Ru7B3 (0001) on a CdCl2 (0001) substrate was studied in r²SCAN+rVV10 with HSE06 band edges (remark: this method failed a lab check: a barrier's change between two metals on one substrate), where its Schottky barrier height for electrons equals 0.174 eV and its Schottky barrier height for holes equals 4.69 eV. Ti2AlC deposited on CdSe (0001) was studied in r²SCAN with HSE06 band edges (remark: this method failed a lab check: a barrier's change between two contacts on one III–V crystal; this method failed a lab check: a barrier's change between two nitrides or other such compounds on Si or Ge), where its Schottky barrier height for electrons equals -0.627 eV and its Schottky barrier height for holes equals 2.04 eV. Hf (0001) deposited on Sr-terminated orthorhombic perovskite-structured SrHfO3 (101) was studied in r²SCAN+rVV10 with HSE06 band edges, where its Schottky barrier height for electrons equals 1.43 eV. PtIn2 (111) on a BeS (111)A substrate, lattice match 2 was studied in r²SCAN+rVV10 with HSE06 band edges (remark: this method failed a lab check: a barrier's change between two metals on one substrate), where its Schottky barrier height for electrons equals 1.93 eV and its Schottky barrier height for holes equals 2.14 eV. the monolayer WSe2/Sb (0001) interface was studied in r²SCAN+rVV10 with HSE06 band edges (remark: this method failed a lab check: a barrier's change between two contacts, against spectra), where its Schottky barrier height for electrons equals 0.627 eV and its Schottky barrier height for holes equals 1.12 eV. Zn deposited on BAs (001) was studied in r²SCAN with HSE06 band edges (remark: this method failed a lab check: a barrier's change between two contacts on one III–V crystal; this method failed a lab check: a barrier's change between two nitrides or other such compounds on Si or Ge), where its Schottky barrier height for electrons equals 1.36 eV and its Schottky barrier height for holes equals 0.398 eV. the monolayer MoSSe (Se side down)/In (101) interface was studied in r²SCAN+rVV10 with HSE06 band edges (remark: this method failed a lab check: a barrier's change between two contacts, against spectra), where its Schottky barrier height for electrons equals 0.539 eV and its Schottky barrier height for holes equals 1.41 eV. YB6 (111) on a ZnO (11-20) substrate was studied in r²SCAN+rVV10 with HSE06 band edges (remark: this method failed a lab check: a barrier's change between two metals on one substrate), where its Schottky barrier height for electrons equals -0.0568 eV and its Schottky barrier height for holes equals 2.58 eV. Ag (111) on a tetragonal HfO2 (100) substrate, lattice match 4 was studied in r²SCAN+rVV10 with HSE06 band edges (remark: this method failed a lab check: a barrier's change between two metals on one substrate), where its Schottky barrier height for electrons equals 2.74 eV and its Schottky barrier height for holes equals 3.57 eV. Within r²SCAN+rVV10 with HSE06 band edges, the monolayer GaSe/Nb2CS2 interface (remark: this method failed a lab check: a barrier's change between two contacts, against spectra) is found to have a Schottky barrier height for electrons of 2.18 eV and a Schottky barrier height for holes of 0.809 eV. Nb2C (100) on a BaGeF6 (11-20) substrate, lattice match 2 was studied in r²SCAN+rVV10 with HSE06 band edges (remark: this method failed a lab check: a barrier's change between two metals on one substrate), where its Schottky barrier height for electrons equals 0.804 eV and its Schottky barrier height for holes equals 7.75 eV. Within r²SCAN+rVV10 with HSE06 band edges, ScPt3 (110) on a GeSe (001) substrate (remark: this method failed a lab check: a barrier's change between two metals on one substrate) is found to have a Schottky barrier height for electrons of 0.673 eV and a Schottky barrier height for holes of 0.659 eV. Within r²SCAN+rVV10 with HSE06 band edges, Nb2C (201) on an Ar (111) substrate (remark: this method failed a lab check: a barrier's change between two metals on one substrate) is found to have a Schottky barrier height for electrons of 2.58 eV and a Schottky barrier height for holes of 7.83 eV. VN (100) on a Mg2Si (110) substrate was studied in r²SCAN+rVV10 with HSE06 band edges (remark: this method failed a lab check: a barrier's change between two metals on one substrate), where its Schottky barrier height for electrons equals 0.135 eV and its Schottky barrier height for holes equals 0.403 eV. Mo2C (010) on a BAs (110) substrate was studied in r²SCAN+rVV10 with HSE06 band edges (remark: this method failed a lab check: a barrier's change between two metals on one substrate), where its Schottky barrier height for electrons equals 1.62 eV and its Schottky barrier height for holes equals 0.131 eV. the monolayer WSSe (Se side down)/TiSe2 interface was studied in r²SCAN+rVV10 with HSE06 band edges (remark: this method failed a lab check: a barrier's change between two contacts, against spectra), where its Schottky barrier height for electrons equals 1.92 eV and its Schottky barrier height for holes equals 0.0134 eV.